Computed values

Task: estimate the r²SCAN+D4 result for the bismuth telluride Bi2Te in P-3m1.
Answer: E_f -0.15 eV atom⁻¹

Task: estimate the r2SCAN result for ScAsS in Pnma.
Answer: E_f -1.52 eV atom⁻¹

Q: What does r2SCAN give for Y3Sc2Ga3O12 in Ia-3d?
A: The E_f is -3.26 eV atom⁻¹.

Task: estimate the r2SCAN result for the W-Ni-Ga compound WNi9Ga2 in P4/mmm.
Answer: E_f -0.22 eV atom⁻¹

Task: estimate the r2SCAN result for the Pr-Rh-In compound PrRhIn in P-62m.
Answer: E_f -0.78 eV atom⁻¹

Q: What does r²SCAN+rVV10 give for the strontium lanthanum niobium oxide Sr3LaNb3O12 in R3?
A: The E_f is -3.34 eV atom⁻¹.

Q: What does r2SCAN give for the strontium platinum oxide Sr4PtO6 in R-3c?
A: The E_f is -2.50 eV atom⁻¹.

Task: estimate the r2SCAN result for BaGd2S4 in Pnma.
Answer: E_f -2.44 eV atom⁻¹

Q: What does r2SCAN give for strontium gallium tantalate in I4/m?
A: The E_f is -3.05 eV atom⁻¹.

Q: What does r2SCAN give for the Mg-Ni-Zn compound Mg2Ni3Zn in P63/mmc?
A: The E_f is -0.21 eV atom⁻¹.

Task: estimate the HSE06 result for lanthanum copper oxytelluride in P4/nmm.
Answer: E_f -2.08 eV atom⁻¹

Task: estimate the r2SCAN result for the La-Rh-Ga compound LaRhGa4 in Pmma.
Answer: E_f -0.68 eV atom⁻¹

Q: What does r2SCAN give for the zirconium tantalum antimonide ZrTaSb in I4/mmm?
A: The E_f is -0.54 eV atom⁻¹.

Task: estimate the r2SCAN result for the Au-In-Pb compound Au4In3Pb3 in P3m1.
Answer: E_f -0.19 eV atom⁻¹

Q: What does r2SCAN give for Cs2 Ge1 Te4 in Pnma?
A: The E_f is -0.72 eV atom⁻¹.

Q: What does optB86b-vdW give for orthorhombic barium dihydride?
A: The E_f is -0.61 eV atom⁻¹.
Experiment gives it a formation enthalpy of -177 kJ/mol (298 K).

Task: estimate the r2SCAN result for Ga1 Na6 Nb3 O24 Si6 in P1.
Answer: E_f -2.73 eV atom⁻¹

Task: estimate the r2SCAN result for YPtGa3 in I4mm.
Answer: E_f -0.83 eV atom⁻¹

Q: What does r²SCAN+U give for Co-åkermanite (Ca2CoSi2O7)?
A: The E_f is -3.00 eV atom⁻¹.

Q: What does r2SCAN give for Ba4PtO6 in R-3c?
A: The E_f is -2.37 eV atom⁻¹.

Q: What does r2SCAN give for the Mn-Fe-Co compound MnFe2Co in F-43m?
A: The E_f is 0.01 eV atom⁻¹.

Q: What does r²SCAN+rVV10 give for ullmannite-type BiIrSe?
A: The E_f is -0.33 eV atom⁻¹.

Task: estimate the r²SCAN+rVV10 result for the magnesium tin oxide MgSn2O5 in Cmcm.
Answer: E_f -2.15 eV atom⁻¹

Q: What does r2SCAN give for the Hf-Ta-Rh compound Hf2Ta2Rh in I4/mmm?
A: The E_f is -0.37 eV atom⁻¹.

Q: What does r2SCAN give for strontium scandate in Cmcm?
A: The E_f is -3.63 eV atom⁻¹.

Task: estimate the r2SCAN result for the zirconium titanium oxide Zr6Ti12O in R-3m.
Answer: E_f -0.26 eV atom⁻¹

Task: estimate the r²SCAN+rVV10 result for As1 In1 Se1 in Pnma.
Answer: E_f -0.44 eV atom⁻¹

Task: estimate the r²SCAN+rVV10 result for the potassium barium bismuth oxide K2BaBi3O9 in P-3m1.
Answer: E_f -1.60 eV atom⁻¹

Task: estimate the HSE06 result for the Zr-Au-In compound ZrAuIn in F-43m.
Answer: E_f -0.58 eV atom⁻¹

Q: What does r²SCAN+rVV10 give for Tl4Pb4Sn in I4/mmm?
A: The E_f is 0.00 eV atom⁻¹.

Q: What does r²SCANh give for Cu1 Ge1 P1 S1 in R3m?
A: The E_f is -0.31 eV atom⁻¹.

Task: estimate the r2SCAN result for the lanthanum gold oxide La4Au2O9 in Pbcn.
Answer: E_f -2.63 eV atom⁻¹